First-principles data

K2TaNbO6 (Imm2, orthorhombic), +1% biaxial strain in the (010) plane / GGA-PBEsol / static k value 68; vs expt.: KTa0.50Nb0.50O3 (alloy): static permittivity = 290 (at 12.5 GHz, 350 nm film on R-plane sapphire, resonant cavity)
CdLu2SiO6 (R-3, rhombohedral) / r²SCAN / static k value 15
KLi3TiS4 (P-43m, cubic) / GGA-PBEsol / static k value 6
K2HfH6 (P-62m, hexagonal) / GGA-PBEsol / static k value 7